First-principles data

Co6 Ge1 Si2 Zn3 (space group Cmmm, #65), +2% (001) biaxial strain, out-of-plane dimension fixed
functional: r2SCAN meta-GGA
remark: without LO-TO splitting
highest-frequency Γ mode without LO–TO splitting: 349 cm^-1

Cu1 Ga1 Se1 Te1 (space group I2₁2₁2₁, #24), +2.4% (100) biaxial strain, out-of-plane dimension fixed
functional: r2SCAN meta-GGA
lowest Γ-point phonon frequency excluding acoustic modes (imaginary reported as negative): 62.17 cm^-1

strontium manganese germanide (SrMnGe) (space group P4/nmm, #129), -2% axial strain in the [001] direction
functional: PBEsol+SOC
magnetic moment per atom: 0.73 μB per atom

lanthanum palladium zinc germanide (LaPdZnGe₂) (space group I4̄m2, #119), ε_biax = +2% in the (110) plane
functional: DFT (PBEsol)
lowest Γ-point phonon frequency excluding acoustic modes (imaginary reported as negative): 37.30 cm^-1

Pt₅Ag₃ intermetallic (space group R3̄m, #166)
functional: DFT (PBEsol)
DOS within ~0.2 eV of EF: 0.711 states/eV per atom
isotropic shear modulus μ (Hill approximation): 74.04 GPa
VRH Young's modulus: 199.7 GPa
elastic constant C11: 366.9 GPa
elastic constant C12: 166.9 GPa
elastic constant C13: 146.9 GPa

LaTiPt₂Ga intermetallic (space group I4̄m2, #119)
functional: DFT (PBEsol)
(ρλ)_ab: 12.68 10⁻¹⁶ Ω m²
bulk resistivity × MFP, c direction: 50.07 10⁻¹⁶ Ω m²
Poisson's ratio (Voigt–Reuss–Hill average): 0.402
speed of sound (longitudinal, polycrystalline): 3.949 km s⁻¹
isotropic aggregate VS: 1.600 km s⁻¹
Debye temperature from elastic wave velocities: 200.5 K

VZn₃ intermetallic (space group Fm3̄m, #225)
functional: SevenNet-0 (machine-learned potential)
formation energy from the elements: 0.08 eV atom⁻¹

Ag2 In2 S3 Te1 (space group C2, #5), constrained to the Ag₂Ga₂TeS₃ lattice
functional: HSE06 hybrid DFT
calculated band gap: 1.51 eV

Mg₃Au₄Al intermetallic (space group P4/mmm, #123)
functional: r2SCAN meta-GGA
volume per atom: 17.1 Å³/atom

titanium selenide (TiSe₂) (space group P6₃mc, #186), ε_biax = -1.6% in the (0001) plane
functional: PBEsol+DMFT
largest local d moment surviving at long times in the paramagnet: 0.083 μ_B
largest equal-time local magnetic moment of any d shell: 1.481 μ_B
m*/m_band: 1.107

strontium gold platinum silicide (SrAuPtSi₂) (space group I4̄m2, #119), constrained to the SrAuCuSi₂ lattice
functional: r2SCAN meta-GGA
bulk resistivity at room temperature: 29.0 μΩ-cm

calcium tungsten selenide (CaWSe₄) (space group I4₁/a, #88)
functional: r2SCAN meta-GGA
direction-averaged hole mass mh (harmonic mean): 1.046 m₀
isotropic shear modulus μ (Hill approximation): 8.68 GPa
VRH Young's modulus: 23.93 GPa
elastic constant C11: 60.78 GPa
elastic constant C12: 30.24 GPa
elastic constant C13: 26.56 GPa